Simulation summary

Task: estimate the r2SCAN result for BaAl4 [Cmcm].
Answer: √⟨v_F²⟩ 5.39 10⁵ m/s, ωp (E ∥ a) 3.29 eV, b-axis plasma energy ħω_p 1.90 eV and c-axis plasma frequency 1.92 eV

Task: estimate the r2SCAN result for B4 Bi1 O12 Sc3 [R32].
Answer: mean atomic volume 11.0 A^3/atom

Q: What does r2SCAN+rVV10 give for Al5 I1 Li1 Sb5 [R3m]?
A: The heat of formation is -0.36 eV per atom.

Q: What does r2SCAN give for Co8Au [I4/mmm]?
A: The elongation of the Wulff polyhedron is 1.08, the equilibrium crystal shape (ECS) flatness is 1, the largest {hkl} Wulff area fraction is 40 %, the weighted surface energy of the Wulff shape is 2.11 J m⁻², the formation energy of a 5-nanometer particle is 0.283 eV per atom and the sphericity Ψ of the equilibrium particle shape is 0.95.

Q: What does r2SCAN+rVV10 give for an As3 B14 P11(11-23) slab [R3m] (remark: may be polar)?
A: The surface energy is 2.14 J m⁻².

Q: What does r2SCAN give for the (100) surface of FeGa [Pnma]?
A: The WF is 4.30 eV.

Task: estimate the r2SCAN result for Cs1 Ir2 Si2 [I4/mmm].
Answer: G 32.6 GPa and Young's modulus E 80.4 GPa

Task: estimate the r2SCAN result for Ag2 Mg1 Pb1 S4 [I-4].
Answer: heat of formation -0.53 eV per atom

Task: estimate the r2SCAN+rVV10 result for a Li2Te·2H2O(110) slab [Cmmm].
Answer: surface energy 0.35 J m⁻²

Q: What does r2SCAN give for Bi11 O36 Sb1 Sc12 [P1]?
A: The net spin moment is 0.00 Bohr magnetons per atom.

Q: What does HSE06 give for Ni1 O2 Zn1 [R-3m]?
A: The heat of formation is -1.44 eV per atom.

Task: estimate the r2SCAN result for Cr1 N4 Ti2 V1 [I-4m2].
Answer: mean atomic volume 9.2 A^3/atom

Task: estimate the r2SCAN+U+rVV10 result for Ge1 O5 W1 [P2/c].
Answer: mean atomic volume 12.0 A^3/atom

Task: estimate the r2SCAN result for a Hf1 S6 Sn2(0001) slab [P-31m].
Answer: surface energy 0.03 J m⁻²

Q: What does r2SCAN give for Cs1 Nb2 O4 [Pmm2]?
A: The theoretical band gap Eg is 0.00 eV.

Task: estimate the r2SCAN result for an Au8 Ge8 K1 Sc6 Sr1(0001) slab [P3m1].
Answer: surface energy 0.46 J m⁻²

Q: What does r2SCAN give for Ge1 O6 Si2 [C2/c]?
A: The ρ is 3.82 g/cc, the E_hull (compound itself excluded from the hull) is 75 meV/atom and the atomization energy per atom is 5.88 eV per atom.

Q: What does r2SCAN+U+rVV10 give for a H13 Mn3 O17 P7(001) slab [P1]?
A: The surface energy is 0.05 J m⁻².

Task: estimate the r2SCAN result for N1 Na5 O3 Si1 [P21/m].
Answer: K0 53 GPa

Q: What does HSE06 give for Lu1 O6 Sc2 Y1 [R-3]?
A: The theoretical band gap Eg is 6.32 eV.

Task: estimate the optB86b-vdW result for Au2 Nb1 Ti2 [I4/mmm].
Answer: net spin moment 0.00 Bohr magnetons per atom

Q: What does r2SCAN give for InPaO4 [C2/c]?
A: The G is 68 GPa and the Young's modulus E is 182 GPa.

Task: estimate the r2SCAN result for Ni8 Pd1 [I4/mmm].
Answer: net spin moment 0.71 Bohr magnetons per atom

Task: estimate the r2SCAN result for In2 O5 Si2 [Ibam].
Answer: heat of formation -2.22 eV per atom

Q: What does r2SCAN give for Na15Mg4Al7Sn4O30 [C2]?
A: The ρ is 4.22 g/cc, the E_hull (compound itself excluded from the hull) is 39 meV/atom and the atomization energy per atom is 4.88 eV per atom.

Task: estimate the LDA against the same mixture relaxed again result for ordered SrTe0.4S0.6 [R-3m] (compare: mixture).
Answer: LDA energy relative to the mixture of competing phases 35 meV/atom

Q: What does G0W0@r2SCAN give for ZnAl2O4 spinel [Fd-3m]?
A: The theoretical electronic energy gap Eg in the G0W0 approximation is 7.26 eV.

Task: estimate the r2SCAN result for C5 Mo4 Nb2 [C2/m].
Answer: ρ 8.15 g/cc, E_hull (compound itself excluded from the hull) 103 meV/atom, atomization energy per atom 6.91 eV per atom and total DOS at the Fermi energy 0.46 per eV per atom

Task: estimate the r2SCAN result for Al1 Ir2 Ti1 [P4/mmm].
Answer: net spin moment 0.00 Bohr magnetons per atom

Task: estimate the r2SCAN result for FeTiN2 [P4/nmm].
Answer: heat of formation -0.99 eV per atom

Task: estimate the r2SCAN+rVV10 result for the (100) surface of ZrTiTe4 [P2/m].
Answer: WF 5.05 eV

Q: What does r2SCAN give for Fe3Al4 [C2/m]?
A: The mean atomic volume is 13.5 A^3/atom.